formula	case	theory	remark	result
otherwise bare amorphous Al2O3 slab carrying 14.4 adsorbed HCl per nm²	1.11 nm² supercell	r²SCAN+rVV10	a rebuilt layer, which a real surface needn't reach; one patch of a glass that a learned potential made	mean Bader charge before modification of surface Al bonded to 1 Cl of the added atoms 2.57 e; q_Al from Bader analysis, averaged over surface Al with 1 bonded added Cl, after modification 2.57 e; mean d(Al–O) of intact back bonds, pre-modification, surface Al receiving 1 added Cl 1.762 Å; mean Al–O back-bond length after modification, intact back bonds of surface Al bonded to 1 added Cl 1.829 Å
restructured clean m-HfO2(001) after adsorption of 8.5 HBr molecules per nm²	1.05 nm² supercell	r²SCAN+rVV10	a rebuilt layer, which a real surface needn't reach	mean Bader charge before modification of surface O bonded to 1 H of the added atoms -1.28 e; q_O from Bader analysis, averaged over surface O with 1 bonded added H, after modification -1.31 e; mean d(O–Hf) of intact back bonds, pre-modification, surface O receiving 1 added H 1.976 Å; mean O–Hf back-bond length after modification, intact back bonds of surface O bonded to 1 added H 2.098 Å
hydroxyl-covered β-Ga2O3(010) (terminal OH: 5.8/nm², bridging OH: 5.8/nm²) after an uptake of 5.8 HCl/nm²	1.37 nm² supercell	r²SCAN+rVV10	a rebuilt layer, which a real surface needn't reach	mean Bader charge before modification of surface O bonded to 1 H of the added atoms -1.29 e; q_O from Bader analysis, averaged over surface O with 1 bonded added H, after modification -1.28 e; mean d(O–Ga) of intact back bonds, pre-modification, surface O receiving 1 added H 1.922 Å; mean O–Ga back-bond length after modification, intact back bonds of surface O bonded to 1 added H 1.939 Å
initially bare a-InGaZnO4 after replacement of 1.7 O/nm² with F (2 F per O replaced)	1.16 nm² supercell	r²SCAN+rVV10	one patch of a glass that a learned potential made	mean Bader charge before modification of surface Zn bonded to 1 F of the added atoms 1.28 e; q_Zn from Bader analysis, averaged over surface Zn with 1 bonded added F, after modification 1.34 e; mean d(Zn–O) of intact back bonds, pre-modification, surface Zn receiving 1 added F 1.905 Å; mean Zn–O back-bond length after modification, intact back bonds of surface Zn bonded to 1 added F 1.931 Å
rearranged NH2- and NH-terminated amorphous Si3N4 surface in which 0.9 NH2 groups per nm² have been replaced by bromine	1.16 nm² supercell	r²SCAN+rVV10	one patch of a glass that a learned potential made	mean Bader charge before modification of surface Si bonded to 1 Br of the added atoms 3.19 e; q_Si from Bader analysis, averaged over surface Si with 1 bonded added Br, after modification 3.09 e; mean d(Si–N) of intact back bonds, pre-modification, surface Si receiving 1 added Br 1.757 Å; mean Si–N back-bond length after modification, intact back bonds of surface Si bonded to 1 added Br 1.737 Å
Si(100)-(2×1), with one H on each dimer atom, after replacing 3.4 H per nm² by Br	1.18 nm² cell	r²SCAN+rVV10	-	mean Bader charge before modification of surface Si bonded to 1 Br of the added atoms 0.68 e; q_Si from Bader analysis, averaged over surface Si with 1 bonded added Br, after modification 0.54 e; initial mean bond distance to back-bonded Si neighbors, intact bonds, for surface Si that takes up 1 added Br 2.373 Å; average backbond length to Si after the modification for surface Si bound to 1 of the added Br (intact backbonds only) 2.373 Å
O adsorbed on clean Al(110), coverage 6.7 nm⁻²	0.90 nm² supercell	r²SCAN+rVV10	a rebuilt layer, which a real surface needn't reach	mean q_Bader(Al) before modification, lifted surface Al bonded to 4 added O atoms -0.02 e; mean q_Bader(Al) after modification, lifted surface Al bonded to 4 added O atoms 2.52 e; ⟨d_Al–Al⟩ of intact back bonds prior to surface modification (lifted surface Al bearing 4 added O) 2.797 Å; mean length after the modification step of the back bonds to aluminum that remain intact, at a lifted surface aluminum atom bonded to 4 of the added oxygen atoms 2.928 Å
hydroxylated m-ZrO2(-111) (4.5 bridging OH/nm²) after adsorption of 1.5 HCl/nm²	1.33 nm² supercell	r²SCAN+rVV10	a rebuilt layer, which a real surface needn't reach	mean Bader charge before modification of surface O bonded to 1 H of the added atoms -1.26 e; q_O from Bader analysis, averaged over surface O with 1 bonded added H, after modification -1.24 e; mean d(O–Zr) of intact back bonds, pre-modification, surface O receiving 1 added H 2.366 Å; mean O–Zr back-bond length after modification, intact back bonds of surface O bonded to 1 added H 2.310 Å